Relaxed structures from a DFT study of interstitial Ag in Bi3SbTe6 (R-3m)

They can include metastable forms and reference structures, such as a clean host or a free molecule. Learned potentials proposed many of the starting structures, and made any amorphous part.

A periodic cell (1 Ag, 36 Bi, 12 Sb and 72 Te atoms, charge +1), relaxed in r2SCAN+rVV10 with forces of up to 0.10 eV/Å left:
121
Lattice="-4.3691 -12.6126 10.4233 -13.1074 2.5225 10.4233 -13.1074 -2.5225 -10.4233" pbc="T T T"
Te -15.352 -3.829 -6.695
Ag -10.978 -1.321 -5.243
Te -15.323 -6.259 -3.765
Te -17.445 -2.576 -3.765
Te -13.123 -2.535 -3.751
Te -8.731 -2.597 -3.697
Bi -15.311 -8.831 -2.096
Bi -19.667 -1.284 -2.097
Bi -13.095 -5.077 -2.003
Sb -8.761 -5.095 -1.982
Sb -17.47 -5.048 -2.048
Bi -6.542 -1.26 -2.019
Bi -15.306 -1.24 -2.001
Bi -10.936 -1.271 -1.878
Te -15.289 -11.339 -0.041
Te -17.468 -7.567 -0.02
Te -13.109 -7.575 0
Te -8.748 -7.575 0.009
Te -19.651 -3.785 -0.023
Te -15.29 -3.785 0.005
Te -10.928 -3.804 0.037
Te -6.563 -3.794 0.011
Te -17.483 -0.001 -0.003
Te -13.123 0.004 0.037
Te -8.738 -0.004 0.024
Te -4.371 -0.003 -0.006
Bi -15.286 -13.873 1.862
Bi -19.676 -13.884 2.007
Bi -21.828 -10.09 2.031
Bi -13.119 -10.081 2.012
Sb -17.456 -10.039 1.962
Bi -24.033 -6.294 2.023
Bi -19.647 -6.297 2.026
Bi -26.242 -2.55 1.995
Sb -21.795 -2.537 1.954
Bi -17.468 -2.539 2.05
Sb -4.366 -2.53 2.016
Bi -15.3 -6.289 2.052
Bi -10.908 -6.316 2.084
Bi -6.56 -6.304 2.054
Sb -13.108 -2.523 2.053
Bi -8.725 -2.539 2.079
Te -17.494 -12.538 3.685
Te -24.081 -8.858 3.739
Te -19.598 -8.863 3.728
Te -15.361 -8.87 3.738
Te -21.843 -4.977 3.718
Te -4.373 -4.991 3.749
Te -23.976 -1.331 3.673
Te -19.732 -1.306 3.735
Te -21.831 -12.613 3.809
Te -13.116 -12.622 3.762
Te -10.894 -8.887 3.762
Te -6.63 -8.874 3.763
Te -17.488 -5.051 3.817
Te -8.742 -5.058 3.84
Te -26.217 -5.047 3.793
Te -13.12 -4.995 3.774
Te -15.255 -1.303 3.771
Te -10.988 -1.302 3.773
Te -6.491 -1.299 3.765
Te -24.07 -11.315 6.642
Te -6.617 -11.323 6.649
Te -26.202 -7.623 6.641
Te -21.839 -7.567 6.595
Te -13.111 -7.58 6.612
Te -4.367 -7.564 6.569
Te -6.476 -3.746 6.649
Te -13.112 -0.071 6.648
Te -17.499 -0.011 6.6
Te -8.73 -0.006 6.568
Te -19.595 -11.314 6.678
Te -15.348 -11.311 6.731
Te -10.87 -11.321 6.676
Te -17.478 -7.644 6.687
Te -8.737 -7.63 6.658
Te -23.966 -3.751 6.676
Te -19.732 -3.758 6.679
Te -15.244 -3.761 6.67
Te -10.978 -3.757 6.661
Bi -4.384 -10.082 8.333
Bi -15.331 1.232 8.337
Bi -10.918 1.237 8.332
Sb -26.214 -10.093 8.359
Bi -21.855 -10.077 8.366
Sb -17.516 -10.087 8.443
Bi -13.09 -10.078 8.408
Sb -8.748 -10.092 8.391
Bi -24.022 -6.33 8.365
Bi -19.679 -6.327 8.383
Bi -15.29 -6.326 8.383
Bi -10.941 -6.32 8.371
Bi -6.551 -6.317 8.356
Bi -17.502 -2.534 8.373
Sb -13.119 -2.54 8.391
Bi -8.74 -2.524 8.352
Te -26.202 -12.62 10.379
Te -24.033 -8.833 10.412
Te -19.67 -8.835 10.435
Te -15.298 -8.832 10.441
Te -10.918 -8.831 10.422
Te -6.551 -8.829 10.393
Te -17.487 -5.053 10.426
Te -13.108 -5.048 10.416
Te -8.733 -5.047 10.401
Te -15.303 -1.271 10.409
Te -10.918 -1.267 10.386
Bi -24.03 -11.37 12.434
Sb -13.097 -7.555 12.442
Bi -19.664 -11.335 12.507
Bi -15.299 -11.333 12.503
Bi -10.891 -11.332 12.497
Sb -21.851 -7.569 12.457
Bi -17.477 -7.573 12.479
Bi -15.28 -3.784 12.461
Te -21.882 -10.039 14.182
Te -13.108 -10.022 14.186
Te -15.239 -6.344 14.176
Te -17.49 -10.089 14.261
Te -15.226 -8.793 17.064
Te -17.487 -10.099 20.805

A periodic cell (1 Ag, 18 Bi, 6 Sb and 36 Te atoms, charge +1), relaxed in r2SCAN+rVV10 with forces of up to 0.12 eV/Å left:
61
Lattice="-4.3691 -2.5225 -10.4233 8.7383 5.045 -10.4233 0 -15.1351 0" pbc="T T T"
Sb 4.363 -7.475 -18.984
Bi 4.363 -0.039 -18.812
Te 4.386 -9.877 -17.11
Te 2.266 -6.339 -17.114
Te 2.027 1.168 -17.134
Te 4.338 -2.514 -17.003
Ag 4.387 2.528 -16.661
Te 0.002 -5.048 -14.266
Te -0.006 -12.665 -14.166
Te 2.226 -8.821 -14.176
Te 6.519 -8.812 -14.195
Te 4.368 -5.109 -14.204
Te 2.137 -1.236 -14.166
Te 6.582 -1.228 -14.177
Te 4.358 -12.615 -13.93
Sb -0.024 -15.145 -12.508
Bi -2.207 -11.345 -12.485
Sb 4.4 -7.576 -12.518
Bi 0.011 -7.543 -12.492
Bi -2.153 -3.785 -12.477
Bi 2.18 -3.806 -12.488
Bi 6.581 -3.785 -12.491
Bi 2.105 -11.308 -12.357
Bi 4.366 -0.089 -12.36
Bi 6.634 3.83 -12.375
Te -4.325 -17.631 -10.394
Te -2.182 -13.871 -10.428
Te -0.055 -10.063 -10.39
Te 4.375 -10.075 -10.415
Te -2.19 -6.302 -10.441
Te 2.209 -6.332 -10.444
Te 6.555 -6.313 -10.441
Te 4.364 -2.581 -10.391
Te 0.003 -2.521 -10.432
Te 8.728 -2.483 -10.443
Te 2.131 1.232 -10.409
Te 6.57 1.261 -10.416
Sb 0.075 -5.095 -8.562
Sb 4.266 2.461 -8.542
Bi -2.128 -16.361 -8.352
Bi 2.171 -8.842 -8.357
Bi 6.52 -8.817 -8.386
Bi 6.533 -1.262 -8.358
Bi -0.038 -12.608 -8.348
Bi -2.222 -8.794 -8.336
Bi 4.381 -5.093 -8.339
Bi 2.168 -1.296 -8.349
Te -2.273 -11.359 -6.686
Te 2.241 -11.399 -6.688
Te 0.007 -7.478 -6.691
Te -1.992 -3.877 -6.681
Te 2.133 -3.856 -6.69
Te 4.354 0.074 -6.687
Te 4.361 -7.592 -6.58
Te 0.023 0.013 -6.57
Te 2.225 -13.849 -3.786
Te 0.001 -10.088 -3.841
Te 2.127 -6.279 -3.779
Te -0.002 -2.562 -3.774
Bi 0.016 -12.584 -2.052
Sb 0.009 -5.013 -2.095

The host's own cell (Bi3SbTe6), relaxed in HSE06 with the lattice held:
{"group": "R-3m", "cell": {"a": 8.738, "c": 31.27}, "sites": [["Bi", "18h", 0.0016, 0.5008, 0.3979], ["Sb", "6c", 0, 0, 0.3972], ["Te", "3a", 0, 0, 0], ["Te", "6c", 0, 0, 0.2136], ["Te", "9e", 0, 0.5, 0], ["Te", "18h", 0.01, 0.505, 0.2155]]}

A periodic cell (1 Ag, 18 Bi, 6 Sb and 36 Te atoms, charge +1), relaxed in HSE06:
61
Lattice="-4.3691 -2.5225 -10.4233 8.7383 5.045 -10.4233 0 -15.1351 0" pbc="T T T"
Sb 4.339 -7.568 -18.788
Bi 4.412 -0.05 -18.848
Te 2.162 1.248 -17.222
Te 4.36 -10.018 -17.111
Te 2.245 -6.333 -17.122
Te 4.368 -2.533 -17.072
Te 2.252 -8.796 -14.162
Te 6.497 -8.784 -14.161
Te 4.365 -5.11 -14.15
Te 0.011 -5.049 -14.2
Te 6.616 -1.218 -14.163
Te 4.384 2.531 -14.213
Te -0.015 -12.653 -14.071
Te 2.141 -1.254 -14.072
Bi 0.029 -7.562 -12.479
Sb 4.386 -7.541 -12.481
Bi 6.574 -3.762 -12.48
Bi 6.57 3.794 -12.488
Bi -2.219 -11.333 -12.42
Bi 2.242 -11.334 -12.447
Bi -2.161 -3.845 -12.426
Bi 2.184 -3.822 -12.422
Bi 4.412 0.041 -12.449
Sb -0.016 -0.009 -12.291
Te -2.193 -13.879 -10.414
Te 0.004 -10.096 -10.425
Te 4.38 -10.083 -10.435
Te -2.168 -6.333 -10.425
Te 2.186 -6.306 -10.425
Te 6.539 -6.278 -10.425
Te -0.009 -2.528 -10.414
Te 4.366 -2.516 -10.425
Te 2.186 1.263 -10.424
Te 6.564 1.268 -10.435
Sb 4.385 2.531 -8.556
Bi -0.043 -12.653 -8.401
Bi -2.205 -8.85 -8.37
Bi 2.187 -8.79 -8.429
Bi 6.531 -8.766 -8.425
Sb -0.016 -5.071 -8.366
Bi 4.341 -5.051 -8.37
Bi -2.2 -1.27 -8.362
Bi 2.128 -1.278 -8.402
Bi 6.589 -1.279 -8.429
Te 2.228 -11.357 -6.776
Te 4.386 0.043 -6.775
Te -2.246 -11.392 -6.685
Te 0.007 -7.501 -6.7
Te -2.126 -3.827 -6.688
Te 2.118 -3.816 -6.687
Te 4.36 -7.562 -6.65
Te -0.012 -0.008 -6.636
Ag 4.372 -12.608 -5.217
Te 0.002 -10.079 -3.777
Te 2.126 -6.278 -3.727
Te 0.009 -2.594 -3.738
Te 2.212 1.276 -3.627
Sb 0.032 -5.044 -2.059
Bi -0.041 -12.563 -2.002
Te 0 -7.567 -0.001
Te 0.001 0 -0.002

A periodic cell (1 Ag, 18 Bi, 6 Sb and 36 Te atoms, net moment 1 μB), relaxed in HSE06:
61
Lattice="-4.3691 -2.5225 -10.4233 8.7383 5.045 -10.4233 0 -15.1351 0" pbc="T T T"
Te 4.362 -5 -20.827
Sb 4.358 -7.548 -18.817
Bi 4.374 -0.001 -18.796
Te 2.149 -13.879 -17.149
Te 4.385 -10.006 -17.13
Te 2.241 -6.297 -17.131
Te 4.372 -2.493 -17.049
Te 4.396 -12.569 -14.242
Te 2.275 -8.751 -14.153
Te 6.531 -8.768 -14.161
Te 4.386 -5.058 -14.159
Te 0.029 -5.004 -14.246
Te 2.142 -1.181 -14.165
Te -0.009 -12.654 -14.088
Te 6.622 -1.185 -14.141
Bi 2.23 -11.304 -12.477
Bi 6.586 -11.321 -12.51
Bi 0.043 -7.51 -12.486
Sb 4.414 -7.514 -12.473
Bi -2.128 -3.753 -12.497
Bi 2.202 -3.729 -12.511
Bi 4.399 0.074 -12.501
Bi 6.549 -3.715 -12.428
Sb 0.046 -0.004 -12.393
Bi -2.2 -11.332 -12.332
Te 4.405 -10.064 -10.461
Te 2.203 -6.247 -10.466
Te -2.169 -13.858 -10.404
Te 2.191 -13.821 -10.432
Te 0.015 -10.053 -10.436
Te -2.16 -6.286 -10.435
Te 6.569 -6.27 -10.434
Te -4.332 -2.521 -10.434
Te 0.017 -2.484 -10.435
Te 4.364 -2.453 -10.433
Te 6.57 1.297 -10.434
Bi 2.235 -8.774 -8.538
Sb -0.015 -4.962 -8.474
Sb 4.408 2.512 -8.469
Bi -2.17 -16.374 -8.358
Bi -0.008 -12.595 -8.388
Bi -2.201 -8.803 -8.388
Bi 6.589 -8.824 -8.439
Bi 4.369 -4.977 -8.443
Bi 2.162 -1.218 -8.367
Bi 6.552 -1.218 -8.355
Te 2.279 -11.328 -6.78
Te 0.038 -7.45 -6.785
Te -2.244 -11.357 -6.715
Te 4.411 -7.516 -6.728
Te -2.109 -3.789 -6.707
Te 2.139 -3.777 -6.725
Te 4.378 0.11 -6.7
Te 0.004 -15.103 -6.626
Ag 2.189 -8.781 -5.217
Te 2.262 -13.809 -3.722
Te -0.011 -10.07 -3.72
Te 2.122 -6.253 -3.665
Te 0.022 -2.558 -3.738
Bi 0.035 -12.609 -2.007
Sb -0.01 -4.956 -1.965

The host's own cell (Bi3SbTe6), relaxed in DD-RSH-CAM with the lattice held:
{"group": "R-3m", "cell": {"a": 8.738, "c": 31.27}, "sites": [["Bi", "18h", 0.0017, 0.5008, 0.3983], ["Sb", "6c", 0, 0, 0.3972], ["Te", "3a", 0, 0, 0], ["Te", "6c", 0, 0, 0.2125], ["Te", "9e", 0, 0.5, 0], ["Te", "18h", 0.0103, 0.5051, 0.2147]]}

A periodic cell (1 Ag, 18 Bi, 6 Sb and 36 Te atoms, charge +1), relaxed in DD-RSH-CAM:
61
Lattice="-4.3691 -2.5225 -10.4233 8.7383 5.045 -10.4233 0 -15.1351 0" pbc="T T T"
Sb 4.341 -7.567 -18.784
Bi 4.417 -0.052 -18.842
Te 2.177 1.256 -17.21
Te 4.361 -10.02 -17.084
Te 2.243 -6.333 -17.095
Te 4.367 -2.53 -17.038
Te 2.248 -8.798 -14.19
Te 6.499 -8.785 -14.188
Te 4.365 -5.109 -14.177
Te 0.009 -5.049 -14.234
Te 6.612 -1.221 -14.192
Te 4.381 2.53 -14.248
Te -0.015 -12.64 -14.081
Te 2.152 -1.259 -14.083
Bi 2.248 -11.33 -12.452
Bi 0.029 -7.56 -12.489
Sb 4.384 -7.543 -12.485
Bi 6.576 -3.762 -12.49
Bi 4.418 0.044 -12.453
Bi 6.567 3.792 -12.497
Bi -2.225 -11.331 -12.427
Bi -2.162 -3.85 -12.432
Bi 2.183 -3.827 -12.429
Sb -0.017 -0.01 -12.291
Te -2.199 -13.879 -10.415
Te 0.003 -10.094 -10.425
Te 4.383 -10.078 -10.434
Te -2.165 -6.338 -10.425
Te 2.186 -6.306 -10.425
Te 6.536 -6.273 -10.425
Te -0.012 -2.533 -10.415
Te 4.367 -2.517 -10.425
Te 2.186 1.262 -10.424
Te 6.57 1.268 -10.434
Sb 4.386 2.532 -8.556
Bi -0.048 -12.657 -8.396
Bi -2.206 -8.85 -8.36
Bi 2.188 -8.785 -8.422
Bi 6.532 -8.761 -8.419
Sb -0.014 -5.07 -8.363
Bi 4.341 -5.052 -8.36
Bi -2.197 -1.269 -8.352
Bi 2.122 -1.281 -8.398
Bi 6.594 -1.28 -8.423
Te 2.216 -11.352 -6.765
Te 4.385 0.03 -6.765
Te -2.242 -11.39 -6.656
Te 0.006 -7.502 -6.673
Te -2.127 -3.826 -6.661
Te 2.123 -3.814 -6.659
Te 4.362 -7.563 -6.616
Te -0.01 -0.006 -6.602
Ag 4.372 -12.608 -5.217
Te 0.002 -10.081 -3.812
Te 2.127 -6.278 -3.753
Te 0.009 -2.593 -3.765
Te 2.198 1.269 -3.639
Sb 0.03 -5.046 -2.063
Bi -0.046 -12.561 -2.007
Te 0 -7.567 -0.001
Te 0.001 0 -0.002

A periodic cell (1 Ag, 18 Bi, 6 Sb and 36 Te atoms, net moment 1 μB), relaxed in DD-RSH-CAM:
61
Lattice="-4.3691 -2.5225 -10.4233 8.7383 5.045 -10.4233 0 -15.1351 0" pbc="T T T"
Te 4.355 -4.999 -20.825
Sb 4.359 -7.547 -18.811
Bi 4.372 0 -18.78
Te 2.149 -13.878 -17.106
Te 4.385 -10.006 -17.094
Te 2.242 -6.297 -17.096
Te 4.37 -2.492 -17.003
Te 4.397 -12.569 -14.288
Te 0.03 -5.003 -14.292
Te 2.272 -8.752 -14.191
Te 6.531 -8.768 -14.197
Te 4.386 -5.059 -14.195
Te 2.141 -1.177 -14.207
Te 6.623 -1.185 -14.184
Te 0.003 -12.658 -14.105
Bi 2.24 -11.302 -12.485
Bi 6.588 -11.324 -12.522
Bi 0.049 -7.503 -12.493
Sb 4.413 -7.515 -12.479
Bi -2.128 -3.751 -12.514
Bi 2.201 -3.726 -12.523
Bi 4.4 0.073 -12.517
Bi 6.544 -3.714 -12.439
Sb 0.043 -0.008 -12.397
Bi -2.206 -11.335 -12.335
Te 4.413 -10.065 -10.462
Te 2.206 -6.24 -10.468
Te -2.172 -13.865 -10.403
Te 2.193 -13.825 -10.432
Te 0.015 -10.053 -10.436
Te -2.163 -6.282 -10.435
Te 6.569 -6.27 -10.434
Te -4.331 -2.522 -10.434
Te 0.016 -2.484 -10.435
Te 4.363 -2.451 -10.433
Te 6.57 1.297 -10.434
Bi 2.24 -8.771 -8.535
Sb -0.012 -4.959 -8.47
Sb 4.413 2.514 -8.465
Bi -0.015 -12.602 -8.381
Bi -2.211 -8.805 -8.381
Bi 6.595 -8.825 -8.428
Bi 4.371 -4.971 -8.432
Bi 2.162 -1.22 -8.35
Bi -2.169 -16.376 -8.346
Bi 6.55 -1.216 -8.343
Te 2.276 -11.34 -6.762
Te 0.026 -7.446 -6.769
Te -2.241 -11.356 -6.677
Te 4.422 -7.51 -6.704
Te -2.109 -3.792 -6.666
Te 2.139 -3.778 -6.683
Te 4.376 0.113 -6.659
Te 0.003 -15.104 -6.58
Ag 2.189 -8.781 -5.218
Te 2.262 -13.809 -3.765
Te 0.025 -2.56 -3.779
Te -0.022 -10.077 -3.743
Te 2.124 -6.24 -3.682
Bi 0.033 -12.614 -2.017
Sb -0.014 -4.957 -1.969
